Calculated properties

DFT-r2SCAN run on Ir₂MgNb (I4/mmm, #139) finished: plasma frequency = 4.81 eV, rms Fermi velocity = 7.30 ×10⁵ m/s, resistivity times mean free path = 15.8 ×10⁻¹⁶ Ω m², lowest plasma frequency = 1.70 eV, highest plasma frequency = 7.98 eV, resistivity times mean free path along best axis = 5.78 ×10⁻¹⁶ Ω m²
DFT-r2SCAN run on rhombohedral Fe₁₇Y₂ finished: plasma frequency = 3.29 eV, rms Fermi velocity = 3.33 ×10⁵ m/s, resistivity times mean free path = 21.7 ×10⁻¹⁶ Ω m², lowest plasma frequency = 3.26 eV, highest plasma frequency = 3.33 eV, resistivity times mean free path along best axis = 19.1 ×10⁻¹⁶ Ω m²
DFT-r2SCAN run on Er₇Ni₂Te₂ (Imm2, #44) finished: plasma frequency = 2.09 eV, rms Fermi velocity = 2.51 ×10⁵ m/s, resistivity times mean free path = 30.5 ×10⁻¹⁶ Ω m², lowest plasma frequency = 1.01 eV, highest plasma frequency = 3.27 eV, resistivity times mean free path along best axis = 13.5 ×10⁻¹⁶ Ω m²
DFT-r2SCAN run on GeMg₂Zn₃ (R3̄m, #166) finished: plasma frequency = 7.31 eV, rms Fermi velocity = 11.1 ×10⁵ m/s, resistivity times mean free path = 11.0 ×10⁻¹⁶ Ω m², lowest plasma frequency = 6.49 eV, highest plasma frequency = 8.71 eV, resistivity times mean free path along best axis = 8.23 ×10⁻¹⁶ Ω m²
DFT-r2SCAN run on Au₂HfPd (Pmmn, #59) finished: plasma frequency = 4.41 eV, rms Fermi velocity = 5.73 ×10⁵ m/s, resistivity times mean free path = 16.0 ×10⁻¹⁶ Ω m², lowest plasma frequency = 3.50 eV, highest plasma frequency = 5.17 eV, resistivity times mean free path along best axis = 11.4 ×10⁻¹⁶ Ω m²
DFT-r2SCAN run on PdS₂SeY₄ (P2/m, #10) finished: plasma frequency = 3.02 eV, rms Fermi velocity = 4.13 ×10⁵ m/s, resistivity times mean free path = 23.7 ×10⁻¹⁶ Ω m², lowest plasma frequency = 2.76 eV, highest plasma frequency = 3.47 eV, resistivity times mean free path along best axis = 19.0 ×10⁻¹⁶ Ω m²
DFT-r2SCAN run on Ca₂Cu₄LaSi₄ (Immm, #71) finished: plasma frequency = 4.24 eV, rms Fermi velocity = 5.56 ×10⁵ m/s, resistivity times mean free path = 16.0 ×10⁻¹⁶ Ω m², lowest plasma frequency = 4.08 eV, highest plasma frequency = 4.50 eV, resistivity times mean free path along best axis = 14.2 ×10⁻¹⁶ Ω m²
DFT-r2SCAN run on InNi₄Sc₅ (P4/mmm, #123) finished: plasma frequency = 4.93 eV, rms Fermi velocity = 4.92 ×10⁵ m/s, resistivity times mean free path = 10.5 ×10⁻¹⁶ Ω m², lowest plasma frequency = 3.37 eV, highest plasma frequency = 5.55 eV, resistivity times mean free path along best axis = 8.67 ×10⁻¹⁶ Ω m²
DFT-r2SCAN run on CrTe₄TiV (Cm, #8) finished: plasma frequency = 0.74 eV, rms Fermi velocity = 1.49 ×10⁵ m/s, resistivity times mean free path = 141 ×10⁻¹⁶ Ω m², lowest plasma frequency = 0.47 eV, highest plasma frequency = 0.87 eV, resistivity times mean free path along best axis = 103 ×10⁻¹⁶ Ω m²
DFT-r2SCAN run on CoEuOSe (P6₃mc, #186) finished: plasma frequency = 0.59 eV, rms Fermi velocity = 0.86 ×10⁵ m/s, resistivity times mean free path = 163 ×10⁻¹⁶ Ω m², lowest plasma frequency = 0.55 eV, highest plasma frequency = 0.66 eV, resistivity times mean free path along best axis = 155 ×10⁻¹⁶ Ω m²
DFT-r2SCAN run on V2RhIr5 (Amm2) finished: plasma frequency = 4.70 eV, rms Fermi velocity = 5.63 ×10⁵ m/s, resistivity times mean free path = 13.0 ×10⁻¹⁶ Ω m², lowest plasma frequency = 4.45 eV, highest plasma frequency = 5.12 eV, resistivity times mean free path along best axis = 10.7 ×10⁻¹⁶ Ω m²
r²SCAN+rVV10 run on BaGa₂Sr₂Zn₂ (R3̄m, #166) finished: plasma frequency = 3.03 eV, rms Fermi velocity = 4.16 ×10⁵ m/s, resistivity times mean free path = 26.8 ×10⁻¹⁶ Ω m², lowest plasma frequency = 2.02 eV, highest plasma frequency = 3.43 eV, resistivity times mean free path along best axis = 22.1 ×10⁻¹⁶ Ω m²
DFT-r2SCAN run on AuPd₈Sn₆ (R3̄, #148) finished: plasma frequency = 5.37 eV, rms Fermi velocity = 7.51 ×10⁵ m/s, resistivity times mean free path = 13.5 ×10⁻¹⁶ Ω m², lowest plasma frequency = 5.09 eV, highest plasma frequency = 5.90 eV, resistivity times mean free path along best axis = 11.9 ×10⁻¹⁶ Ω m²
DFT-r2SCAN run on CuRhSr₂Zn₆ (Fm3̄m, #225) finished: plasma frequency = 3.47 eV, rms Fermi velocity = 5.64 ×10⁵ m/s, resistivity times mean free path = 25.1 ×10⁻¹⁶ Ω m²
DFT-r2SCAN run on NiRhZn₂ (P4/mmm, #123) finished: plasma frequency = 5.37 eV, rms Fermi velocity = 6.93 ×10⁵ m/s, resistivity times mean free path = 13.0 ×10⁻¹⁶ Ω m², lowest plasma frequency = 5.23 eV, highest plasma frequency = 5.44 eV, resistivity times mean free path along best axis = 12.3 ×10⁻¹⁶ Ω m²
DFT-r2SCAN run on Ca₃Ga₈Zn₃ (Immm, #71) finished: plasma frequency = 4.24 eV, rms Fermi velocity = 7.10 ×10⁵ m/s, resistivity times mean free path = 20.8 ×10⁻¹⁶ Ω m², lowest plasma frequency = 3.41 eV, highest plasma frequency = 4.78 eV, resistivity times mean free path along best axis = 18.1 ×10⁻¹⁶ Ω m²
DFT-r2SCAN run on RhZn2Al (I-4m2) finished: plasma frequency = 5.20 eV, rms Fermi velocity = 6.78 ×10⁵ m/s, resistivity times mean free path = 12.7 ×10⁻¹⁶ Ω m², lowest plasma frequency = 4.45 eV, highest plasma frequency = 5.54 eV, resistivity times mean free path along best axis = 11.2 ×10⁻¹⁶ Ω m²
DFT-r2SCAN run on La6PtZn5 (Cmmm) finished: plasma frequency = 3.14 eV, rms Fermi velocity = 3.61 ×10⁵ m/s, resistivity times mean free path = 21.1 ×10⁻¹⁶ Ω m², lowest plasma frequency = 3.04 eV, highest plasma frequency = 3.18 eV, resistivity times mean free path along best axis = 20.6 ×10⁻¹⁶ Ω m²
r²SCAN+rVV10 run on Au₂BiSb (Pmmn, #59) finished: plasma frequency = 6.93 eV, rms Fermi velocity = 10.8 ×10⁵ m/s, resistivity times mean free path = 11.7 ×10⁻¹⁶ Ω m², lowest plasma frequency = 6.44 eV, highest plasma frequency = 7.31 eV, resistivity times mean free path along best axis = 10.6 ×10⁻¹⁶ Ω m²
DFT-r2SCAN run on Mo₄Ta₃ (R3̄m, #166) finished: plasma frequency = 6.23 eV, rms Fermi velocity = 7.53 ×10⁵ m/s, resistivity times mean free path = 9.85 ×10⁻¹⁶ Ω m², lowest plasma frequency = 5.69 eV, highest plasma frequency = 6.49 eV, resistivity times mean free path along best axis = 9.17 ×10⁻¹⁶ Ω m²
r²SCAN+rVV10 run on CePuPBr2 (P3m1) finished: plasma frequency = 1.46 eV, rms Fermi velocity = 2.40 ×10⁵ m/s, resistivity times mean free path = 64.0 ×10⁻¹⁶ Ω m², lowest plasma frequency = 0.30 eV, highest plasma frequency = 1.78 eV, resistivity times mean free path along best axis = 43.3 ×10⁻¹⁶ Ω m²
DFT-r2SCAN run on Cr₃Hf₂Ir (P6₃/mmc, #194) finished: plasma frequency = 2.30 eV, rms Fermi velocity = 2.14 ×10⁵ m/s, resistivity times mean free path = 22.2 ×10⁻¹⁶ Ω m², lowest plasma frequency = 2.26 eV, highest plasma frequency = 2.38 eV, resistivity times mean free path along best axis = 20.9 ×10⁻¹⁶ Ω m²
DFT-r2SCAN run on HfAsTe (Immm) finished: plasma frequency = 1.71 eV, rms Fermi velocity = 4.79 ×10⁵ m/s, resistivity times mean free path = 85.9 ×10⁻¹⁶ Ω m², lowest plasma frequency = 1.37 eV, highest plasma frequency = 2.15 eV, resistivity times mean free path along best axis = 60.9 ×10⁻¹⁶ Ω m²
DFT-r2SCAN run on AuCaGe₂ (Cmcm, #63) finished: plasma frequency = 4.34 eV, rms Fermi velocity = 7.45 ×10⁵ m/s, resistivity times mean free path = 20.7 ×10⁻¹⁶ Ω m², lowest plasma frequency = 2.01 eV, highest plasma frequency = 5.77 eV, resistivity times mean free path along best axis = 11.9 ×10⁻¹⁶ Ω m²